Crystal & Case & Functional & Remark & avg. bond length (stretching bonds) [Å] \\
\hline
a-SiO2 surface at a coverage of 4.1 OH/nm² & band of the symmetric C-H stretch of CH3 bonded to C (one mode per cell) at the reacting site after the step O-H* + O-Si(nPr)Cl2* → (O)2Si(nPr)Cl* + HCl (earlier: Si(nPr)Cl3 binds at O-H and loses Cl as HCl), 1.5 nm² cell & PBEsol & one small patch, and a learned potential made the glass; the product may have lower forms & 1.104 \\